Computed values

monoclinic HfO2 (space group P21/c), Se on O's site, threefold O site, neutral, Se relaxed off the site by GGA-PBEsol → minimum principal value of the onsite force-constant tensor Φii of the selenium atom 8.7 eV/Å², on-site force constant of Se along the intermediate principal axis 11.8 eV/Å², on-site force constant of Se along the stiffest direction 30.9 eV/Å²